Calculated properties

crystal  symmetry  case  theory  formation energy [eV per atom]
Zr3S4  Cmmm  -  DFT-r2SCAN  -1.81
CaCdSi2P4  I-4  -  DFT-r2SCAN  -0.48
Ag4Ta7(AsF6)F42  P1  -  r2SCAN+D4  -2.95
Zn2PN3  Cmc21  -  r2SCAN+rVV10  -0.60
Hf8Sn(CN2)3N10  P-3m1  -  r2SCANh  -1.12
Bi3Te4  P-3m1  -  optB86b-vdW  -0.21
Zr26PtP27  Fm-3m  -  DFT-PBEsol  -1.38
Pr2NiIr  P2_1/m  -  DFT-r2SCAN  -0.50
Zn7Sn8BiAs16  P1  -  HSEsol  -0.16
Hf4FeBi2  I4/mcm  -  DFT-r2SCAN  -0.28
CaSc5Pd6  P4/mmm  -  DFT-r2SCAN  -0.88
ZnInGaS4  I-4  -  DFT-r2SCAN  -0.86
BaPt5Si2  Immm  -  DFT-r2SCAN  -0.82
ZrVO4  P2/c  -  r2SCAN+rVV10  -3.25
PrY7Ta24N48  Cm  -  r2SCANh  -1.38
ZnCo3Fe8O16  P-4m2  -  r2SCAN+U  -1.62
RbAgBi2O4  C2/m  -  DFT-r2SCAN  -1.14
Sc4Pd3Cu  P4/mmm  -  DFT-r2SCAN  -0.75
NaAgF4  I4/mcm  -  r2SCAN+rVV10  -1.91
LaPd2Ge3  I4/mmm  -  revTPSS  -0.73
W8Mo  I4/mmm  -  DFT-r2SCAN  0.00
CaAg7Cd4Ge4S16  P1  -  DFT-r2SCAN  -0.52
LiBaSrReN4  P2_1/m  nonmagnetic calculation  DFT-r2SCAN  -0.99
GdIr3B2  P6/mmm  -  DFT-r2SCAN  -0.73